Computed values

Compound  Case  Method  Remark  ¹¹⁵In isotropic hyperfine coupling constant [MHz]  ¹¹⁵In hyperfine interaction along the principal axis of weakest coupling [MHz]  Principal ¹¹⁵In hyperfine coupling constant of intermediate magnitude [MHz]  Principal ¹¹⁵In hyperfine coupling constant of greatest magnitude [MHz]
a-InGaZnO4 (cooling rate 3 K/ps)  In atom (neighbours O at 2.07, 2.11, 2.13, 2.20, 2.39 and 2.40 Å; nearest metal Zn at 2.84 Å; 5.5 Å from the defect) at an O vacancy with one H 2.8 Å away (charge 0; as H on metal; the missing O was bonded to 1 Ga and 3 Zn; the metals nearest to the vacant site are Zn at 1.9 Å, In at 2.2 Å, Zn at 2.6 Å, Zn at 2.7 Å and Zn at 3.1 Å)  HSE06 on r2SCAN geometries  not checked against measurements; a learned potential made the glass; it may ionize in a larger cell; this method's Ga and In couplings were 30 to 70% too small in two measured radicals; the isotropic part lacks core polarization; this form is never the stable one in HSE06  71.5  69.7  69.8  75.1